Within DFT-r2SCAN, Pd2SnSr2 [Fdd2, #43] is found to have a reflectance (λ = 450 nm) of 47 %, a reflectance (λ = 550 nm) of 53 %, a reflectance (λ = 633 nm) of 60 % and a reflectance (λ = 650 nm) of 61 %. IrRuTaZn [F-43m, #216] was studied in DFT-r2SCAN, where its real relative permittivity (n² − k²) at 633 nm equals 19 and its imaginary part of the dielectric constant at a wavelength of 633 nm equals 27.